At the r2SCAN on r2SCAN+rVV10 geometries level, the adsorbed product of the step N-H* + N-Ta(NH2)4* → (N)2Ta(NH2)3* + NH3 (earlier: TaCl5 binds at N-H and loses Cl as HCl, then NH3 replaces the grafted group's Cl with NH2, releasing HCl (four times)) on AlN(10-10) with coadsorbed NH2 and H, one on each first-layer Al and N atom, respectively (surface coverage 1.08 nm⁻²) (remark: one NH2 had gained or lost an atom beforehand, which the equation doesn't show; the product may have lower forms) shows an adsorption-induced vacuum level shift ΔE_vac (relative to the surface without adsorbate) of -0.71 eV.